compound; symmetry; system; theory; remark; result
MoC; P-6m2; zinc diffusion via vacancies, substitutional on the Mo site, paired with a Mo vacancy, chemical potentials limited by the elemental phases or spontaneous vacancy formation, competing compounds neglected; r²SCAN; "this method missed its lab check; diffusion in real samples may be far faster"; "activation energy of diffusion with equilibrium vacancies (Mo-rich) 8.10 eV; activation energy of diffusion with equilibrium vacancies (C-rich) 7.67 eV"
Pd2Si; P-62m; Pt migration by the vacancy mechanism, on Pd's site, paired with a vacancy of Pd, rich limits set by the pure elements or spontaneous vacancies, ignoring other compounds; RPBE on r2SCAN geometries; "the same calculation in r2SCAN missed its lab check; diffusion in real samples may be far faster"; "activation energy of diffusion with equilibrium vacancies (Pd-rich) 2.32 eV; activation energy of diffusion with equilibrium vacancies (Si-rich) 1.33 eV"
Al₃Ni₂; P-3m1; hafnium diffusion via vacancies, Hf_Ni + V_Ni start, lowest-energy pair with Hf on the Al site, rich limits from the elemental phases or spontaneous vacancy formation, competing phases ignored; r²SCAN; "this method missed its lab check; may not be converged with the cell's size; an upper bound; diffusion in real samples may be far faster"; "activation energy of diffusion with equilibrium vacancies (Ni-rich) 2.81 eV; activation energy of diffusion with equilibrium vacancies (Al-rich) 1.21 eV"
Mo; Im-3m; Ir migration by the vacancy mechanism, on Mo's site, paired with a vacancy of Mo; optB86b-vdW on r2SCAN geometries; the same calculation in r2SCAN missed its lab check on differences between solutes; "activation energy of diffusion with equilibrium vacancies 3.49 eV; activation energy of diffusion at a fixed vacancy concentration 0.59 eV"
NbC; Fm-3m; silver diffusion via vacancies, substitutional on the C site, paired with a C vacancy, chemical potentials limited by the elemental phases or spontaneous vacancy formation, competing compounds neglected; r²SCAN; "this method missed its lab check; diffusion in real samples may be far faster"; "activation energy of diffusion with equilibrium vacancies (Nb-rich) 3.13 eV; activation energy of diffusion with equilibrium vacancies (C-rich) 3.20 eV"
Al₃Nb; I4/mmm; indium diffusion via vacancies, substitutional on the Al site, paired with an Al vacancy, chemical potentials limited by the elemental phases or spontaneous vacancy formation, competing compounds neglected; PBEsol on r2SCAN geometries; "the same calculation in r2SCAN missed its lab check; diffusion in real samples may be far faster"; "activation energy of diffusion with equilibrium vacancies (Nb-rich) 2.44 eV; activation energy of diffusion with equilibrium vacancies (Al-rich) 3.01 eV"
Ti; P6₃/mmc; lanthanum diffusion via vacancies, substituting for Ti, as a complex with a vacant Ti site; r²SCAN; this method missed its lab check on differences between solutes; "activation energy of diffusion with equilibrium vacancies 2.40 eV; activation energy of diffusion at a fixed vacancy concentration 0.06 eV"